DFT results

P63/mmc AuSn(10-11) on Cmcm NiB(010) | r2SCAN+rVV10 (remark: the work of separation and contact potential missed their lab checks) | work function of AuSn minus that of NiB -0.82 eV
Pm3̄m CuAu₃(111)/C2/c Pd₅B₂(100) junction | r2SCAN+rVV10 (remark: the work of separation missed its lab check) | work function of CuAu₃ minus that of Pd₅B₂ 0.24 eV
Im3̄m W(100)/P6̄m2 TaN(101̄0) junction | r2SCAN+rVV10 (remark: the work of separation and contact potential missed their lab checks) | work function of W minus that of TaN -1.04 eV
Fd3̄m TiW(110) [bcc (110)]/P6̄2m Pd₂Si(101̄0) junction | r2SCAN+rVV10 (remark: the work of separation and contact potential missed their lab checks) | work function of TiW minus that of Pd₂Si -0.26 eV
Fm3̄m ThP(100)/P6₃mc MoN(101̄0) junction | r2SCAN+rVV10 (remark: the work of separation and contact potential missed their lab checks) | work function of ThP minus that of MoN -1.96 eV
Fd3̄m YNi₂(111)/P6/mmm NbB₂(101̄1) junction | r2SCAN+rVV10 (remark: the work of separation and contact potential missed their lab checks) | work function of YNi₂ minus that of NbB₂ -0.92 eV
Cmcm Fe₃Al₂Si₄(010)/Pm3̄m ThRh₃(110) junction | r2SCAN+rVV10 (remark: the work of separation and contact potential missed their lab checks) | work function of Fe₃Al₂Si₄ minus that of ThRh₃ 0.22 eV
P6/mmm TaB₂(101̄1)/Fd3̄m YNi₂(111) junction | r2SCAN+rVV10 (remark: the work of separation and contact potential missed their lab checks) | work function of TaB₂ minus that of YNi₂ 0.99 eV